First-principles data

- HfZrO4 in Pc, vacancy of Hf next to a vacancy of O, polar orthorhombic phase, Hf and Zr in alternate (001) planes, charge -1, spin 1/2, on the O site with 2 Hf and 1 Zr at a mean 2.11 Å, about C1 symmetry, nucleus: Zr with 7 O at 2.04 to 2.29 Å, 2.1 Å from the atom with the most spin: DD-PBE0 on HSE06 geometries (remark: this charge is never the stable one; the isotropic part lacks core polarization) Zr-91 spin-dipolar hyperfine constant A_dip (A∥ = A_iso + 2A_dip) -0.40 MHz
- monoclinic ZrO2 in P21/c, N on O's site next to interstitial H, charge +1, spin 1/2, on the O site with 3 Zr at a mean 2.09 Å, about C1 symmetry, nucleus: Zr with 6 O at 2.05 to 2.23 Å and 1 N at 2.37 Å, 2.37 Å from the atom with the most spin: HSE06 (remark: this charge is never the stable one; the isotropic part lacks core polarization) Zr-91 spin-dipolar hyperfine constant A_dip (A∥ = A_iso + 2A_dip) -4.30 MHz